{"compound": "InNpI4", "space_group": "C2/c", "method": "r2SCAN+rVV10", "atomic volume [Å3/atom]": 44.3}
{"compound": "CaInGa", "space_group": "P-6m2", "method": "r²SCAN", "atomic volume [Å3/atom]": 24.0}
{"compound": "Ag2CuPt2O6", "space_group": "C2/m", "method": "r²SCAN", "atomic volume [Å3/atom]": 14.0}
{"compound": "CaPd6Sn6", "space_group": "Immm", "method": "r²SCAN", "atomic volume [Å3/atom]": 19.4}